{"compound": "gaseous Se(OMe)2", "system": "name: dimethoxoselenium", "method": "G0W0@ωB97X-D3(BJ)//ωB97X-D3(BJ)", "binding energy of occupied level 1 (counted from the highest, with levels of like energy grouped) [eV]": 8.7, "binding energy of occupied level 2 (counted from the highest, with levels of like energy grouped) [eV]": 11.0, "binding energy of occupied level 3 (counted from the highest, with levels of like energy grouped) [eV]": 12.6, "binding energy of occupied level 4 (counted from the highest, with levels of like energy grouped) [eV]": 14.5, "binding energy of occupied level 5 (counted from the highest, with levels of like energy grouped) [eV]": 15.5, "binding energy of occupied level 6 (counted from the highest, with levels of like energy grouped) [eV]": 15.8}
{"compound": "gaseous Hf(NEt2)", "system": "name: (diethylamido)hafnium", "method": "G0W0@ωB97X-D3(BJ)//ωB97X-D3(BJ)", "remark": "not checked against measurements", "binding energy of occupied level 1 (counted from the highest, with levels of like energy grouped) [eV]": 5.7, "binding energy of occupied level 2 (counted from the highest, with levels of like energy grouped) [eV]": 6.2, "binding energy of occupied level 3 (counted from the highest, with levels of like energy grouped) [eV]": 6.8, "binding energy of occupied level 4 (counted from the highest, with levels of like energy grouped) [eV]": 8.7, "binding energy of occupied level 5 (counted from the highest, with levels of like energy grouped) [eV]": 11.0, "binding energy of occupied level 6 (counted from the highest, with levels of like energy grouped) [eV]": 12.5}